{"compound": "clean Pt(111)", "system": "surface Pt atom (bonded to 9 Pt, and to Cl of the adsorbate; level with the adsorbate-free surface's top heavy atom; one of 3 alike) beside the adsorbed product of the step MoO2Cl2 → MoO2Cl* + Cl*, adsorbed at an areal density of 0.94/nm²", "method": "r2SCAN ΔSCF on r2SCAN+rVV10 geometries", "remark": "its lab check passed, but had no case like this; the program warned about the relaxation's electronic state; the product may have lower forms", "Pt 4f7/2 BE (vs. EF, one-point calibration to experiment) [eV]": 70.96, "EB(Pt 4f7/2) − EB(substrate Pt 4f7/2) [eV]": -0.10, "initial-state contribution to the substrate-referenced platinum 4f7/2 binding-energy shift [eV]": -0.21, "relaxation contribution to the Pt 4f7/2 chemical shift with respect to the substrate peak [eV]": 0.11}
{"compound": "clean (010) face of orthorhombic NiSi (Pnma, shortest axis b)", "system": "Pt atom (bonded to 4 C, and to Si of the surface) of intact adsorbed Pt(MeCp)Me3, adsorbed at an areal density of 0.89/nm²", "method": "RPBE ΔSCF on r2SCAN+rVV10 geometries", "remark": "its lab check passed, but had no case like this; the thin slab distorts; the surface is metastable, as it has a lower form; partly dissociated, with a bond stretched by over 18%; its calibration, in a metal, may not carry over; at best metastable, as a reacted form is lower; less sure for a transition metal in a compound", "Pt 4f7/2 BE (vs. EF, one-point calibration to experiment) [eV]": 72.83}
{"compound": "clean Ru(0001)", "system": "Pt atom (in C2H6Pt; bonded to 2 C, and to 3 Ru of the surface) of reacted Pt(MeCp)Me3 (split into C2H6Pt (on Ru), C6H7 (on Ru) and CH3 (on Ru)), adsorbed at an areal density of 0.99/nm²", "method": "PBEsol ΔSCF on r2SCAN+rVV10 geometries", "remark": "its lab check passed, but had no case like this; its calibration, in a metal, may not carry over; other products may be lower; less sure for a transition metal in a compound", "Pt 4f7/2 BE (vs. EF, one-point calibration to experiment) [eV]": 71.60}
{"compound": "clean Ir(111)", "system": "Pt atom (bonded to 6 C) of intact adsorbed Pt(MeCp)Me3, adsorbed at an areal density of 0.98/nm²", "method": "PBEsol ΔSCF on r2SCAN+rVV10 geometries", "remark": "its lab check passed, but had no case like this; its calibration, in a metal, may not carry over; a charge-transfer final state, so the main line may lie higher; less sure for a transition metal in a compound", "Pt 4f7/2 BE (vs. EF, one-point calibration to experiment) [eV]": 72.95}